{"formula": "orthorhombic Ti2GaGe3 (1 1 0) surface", "sg": "#38", "case": "7.7 Å thin film", "xc": "DFT-r2SCAN", "DOS near E_F (about ±0.2 eV) [states/eV per atom]": 0.493}
{"formula": "hexagonal Hf3Cu4Ge2", "sg": "#189", "xc": "DFT-HSE06", "remark": "doubtful: it includes the strain energy of another functional's geometry", "ΔE_f [eV/atom]": -0.46}
{"formula": "Ta3Mo2Rh", "case": "(010) surface slab, ~13 Å slab cut parallel to {110} of the cubic parent structure, with Mn occupying the outermost Mo sites", "xc": "DFT-PBEsol", "mean nearest-neighbour (NN) spacing [Å]": 2.626, "geometric thickness (center to center of the outermost atoms) [Å]": 11.00, "nearest-neighbour distance from a substitution site to the rest of the slab [Å]": 2.456}
{"formula": "tetragonal SrCuGa2Al (1 0 0) surface", "sg": "#119", "case": "6.3 Å thin film", "xc": "DFT-HSE06", "theoretical E_g [eV]": 0.00}
{"formula": "tetragonal La2Pd3Ga4Sn", "sg": "#115", "case": "neutral native gallium interstitial (Ga_i), 30-atom simulation cell, with respect to the elemental phases", "xc": "PET-OMat-S (machine-learned potential)", "formation energy [eV]": 0.93}
{"formula": "monoclinic Tl2Pb2Se3", "sg": "#12", "xc": "DFT-PBEsol", "lowest optical-branch frequency at the BZ center (negative for an imaginary mode) [cm^-1]": 35.75}
{"formula": "monoclinic Mn2SnS6", "sg": "#12", "xc": "r2SCAN+rVV10", "m_h* (harmonic average over directions) [m₀]": 0.944, "largest atomic spin magnetic moment [μ_B]": 3.160}
{"formula": "tetragonal TiTa2NbC4", "sg": "#99", "case": "substitutional molybdenum on the tantalum site (Mo_Ta) (site 1 of 2), 1 out of 8", "xc": "DFT-r2SCAN", "unit cell dimension a [Å]": 3.138, "c-axis length [Å]": 8.842, "average of the 6 shortest interatomic distances from the doping site [Å]": 2.224, "change in cell volume per atom [%]": -0.472}
{"formula": "Hf3ZrS4Se4", "sg": "P2/m", "case": "neutral Zr interstitial, 24-atom cell, from the pure elements", "xc": "DFT-PBEsol", "remark": "doubtful: it includes the strain energy of another functional's geometry", "formation energy [eV]": -1.85}
{"formula": "tetragonal Pt2Au (1 1 0) surface", "sg": "#139", "case": "9.9 Å thin film", "xc": "optB88-vdW", "remark": "doubtful: it includes the strain energy of another functional's geometry", "γ_surf [J/m²]": 1.78}
{"formula": "tetragonal Pd4Au3Al (1 0 0) surface", "sg": "#139", "case": "4.1 Å thin film", "xc": "WC", "WF [eV]": 5.09}
{"formula": "Cs2PoI6", "sg": "Fm-3m", "case": "(111) surface, 13.5 Å film", "xc": "TM", "CBM depth below vacuum [eV]": 3.99}
{"formula": "MgZr3Ir2NiAlGa", "sg": "Pm", "xc": "DFT-HSE06", "theoretical E_g [eV]": 0.00}
{"formula": "tetragonal Sc4Rh3Cu (1 1 0) surface", "sg": "#123", "case": "6.7 Å thin film", "xc": "DFT-HSE06", "theoretical E_g [eV]": 0.00}
{"formula": "trigonal ordered Hf0.25Zr0.5Ti0.25N", "sg": "#156", "xc": "PET-MAD-S 1.6 (machine-learned potential)", "volume [A^3/atom]": 11.3}
{"formula": "tetragonal LaHf2Ir2", "sg": "#139", "xc": "WC", "DOS near E_F (about ±0.4 eV) [states/eV per atom]": 0.803}
{"formula": "orthorhombic Sc5Ga2Sn", "sg": "#69", "case": "substitutional zinc on the tin site (Zn_Sn), 1 out of 4", "xc": "DFT-HSE06", "DOS near E_F (about ±0.4 eV) [states/eV per atom]": 0.673}
{"formula": "BaLaSi2", "sg": "Cmcm", "case": "(100) surface, 11.4 Å film", "xc": "PET-MAD-S 1.6 (machine-learned potential)", "γ_surf [J/m²]": 1.04}
{"formula": "rhombohedral Sr3CaIrO6", "sg": "#167", "case": "substitutional fluorine on the oxygen site (F_O), 1 out of 24", "xc": "vdW-DF-cx", "net μ_spin per cell [μ_B]": 2.982, "largest atomic spin magnetic moment [μ_B]": 0.520}
{"formula": "tetragonal Ti3MoGa2 (1 1 0) surface", "sg": "#123", "case": "6.8 Å thin film", "xc": "DFT-r2SCAN", "DOS near E_F (about ±0.2 eV) [states/eV per atom]": 1.057}
{"formula": "InGa2TeSe2", "sg": "P3m1", "case": "S substituting for Te (site 2 of 2), 1 in 8", "xc": "rVV10", "ΔE_sub [eV]": -0.74}
{"formula": "Cd2HgTe3", "case": "(100) surface slab, approximately 14 Å in thickness, {11-20}-oriented with respect to the parent hexagonal axes", "xc": "HLE16", "valence band maximum below the vacuum level [eV]": 6.55}
{"formula": "monoclinic ordered WSe1.5Te0.5", "sg": "#10", "xc": "HSE06+D3(BJ)", "electron effective mass [m₀]": 0.46}
{"formula": "W2Mo5", "sg": "I4/mmm", "case": "neutral W-on-Mo antisite (next to 8 Mo), 35-atom cell, Mo-rich", "xc": "PET-MAD-S 1.6 (machine-learned potential)", "formation energy [eV]": 0.00}
{"formula": "orthorhombic ordered SrTe2.5Se0.5", "sg": "#35", "xc": "DFT-r2SCAN", "absorption edge at α = 10 μm⁻¹ [eV]": 1.698, "reflectance at 589 nm [%]": 42.50, "refractive index n (λ = 589 nm)": 4.304, "Im(ñ) at 589 nm": 1.344, "refractive index n (λ = 193 nm)": 1.473, "Im(ñ) at 193 nm": 1.829}
{"formula": "trigonal niobium monosulfide", "sg": "#156", "case": "substitutional copper on the niobium site (Cu_Nb), 1 out of 18", "xc": "DFT-r2SCAN", "ΔE_sub [eV]": 1.43}
{"formula": "tetragonal SrGaAlSe4 (1 0 0) surface", "sg": "#125", "case": "15.3 Å thin film", "xc": "TASK", "valence band maximum below the vacuum level [eV]": 6.49}
{"formula": "hexagonal Hf2Cr3Ir", "sg": "#194", "xc": "PET-OMat-S (machine-learned potential)", "ΔE_f [eV/atom]": -0.40}
{"formula": "monoclinic ordered CdSiSb0.5As1.5", "sg": "#5", "xc": "GLLB-SC", "electron effective mass [m₀]": 0.07}
{"formula": "Ti₂Rh", "sg": "I4/mmm", "case": "K at the Ti position, substitution level 1/18", "xc": "DFT-r2SCAN", "ΔE_sub [eV]": 5.92}
{"formula": "rhombohedral VTe2H", "sg": "#160", "case": "freestanding sheet, 2-layer slab", "xc": "DFT-r2SCAN", "valence band maximum below the vacuum level [eV]": 5.05}
{"formula": "B1 titanium carbide", "case": "substitutional lutetium on the titanium site (Lu_Ti), 1 out of 16", "xc": "MS-PBEl", "remark": "doubtful: it includes the strain energy of another functional's geometry", "ΔE_sub [eV]": 2.18}